Simulation summary

elementary step N2O* → NO* + N* on N(CH3)2-covered Mo(110) with 4.5 preadsorbed N(CH3)2 per nm², supercell area of 1.12 nm²; harmonic transition-state theory on r2SCAN+rVV10//rev-vdW-DF2 (remark: the same calculation in rev-vdW-DF2 missed its lab check on clean surfaces' barriers; the layer rearranges into a higher form than its reference, and a lower one may exist; no saddle, as the path falls straight to the products); log10 of the backward rate constant in s⁻¹ (300 °C, per site at unit coverages): -11.7
B_Ta in a-Ni50Ta50, sample mean, one value per site; DFT (r2SCAN) (remark: not checked against measurements; a learned potential made the glass; only 1 site gave a value; sites were chosen for an easy hop of the host's atom); barrier to hop into a neighbouring Ta vacancy: 0.93 eV
bare amorphous Al2O3, S atom (bonded to H and C, and to Al of the surface) of intact adsorbed EtSH, coverage 0.90 per nm²; HSE06 ΔSCF on r2SCAN+rVV10 geometries (remark: its lab check passed, but had no case like this; one small patch, and a learned potential made the glass; at best metastable, as a reacted form is lower); core-level S 2p3/2 binding energy (from the vacuum level of the adsorbate-free surface, calibrated to one measured line): 170.42 eV
SiH3SiH2–H bond-breaking step Si2H6* → SiH3SiH2* + H* on Si-terminated TaSi2(10-12) with 7.9 CH3O nm⁻² preadsorbed, supercell area of 1.53 nm²; harmonic transition-state theory on RPBE//rev-vdW-DF2 (remark: the surface itself rearranges; the layer rearranges into a lower form than its reference; an adsorbed state may be short-lived; it may split as it lands; the layer has a lower arrangement that the search missed; counts from the reactant's rearranged layer; the top may be too high, as its layer is in a higher form than the reactant's; the search may have missed a lower arrangement of the layer; may include a further rebuilding of the surface; the barrier may be far too high, as the top wasn't joined to the reactant; no saddle, as the path falls straight to the products; the reactant is unbound in this method, so this means little); log10 of the forward rate constant in s⁻¹ (200 °C): -1.6; log10 of the forward rate constant in s⁻¹ (300 °C): 0.4; log10 of the forward rate constant in s⁻¹ (400 °C): 1.8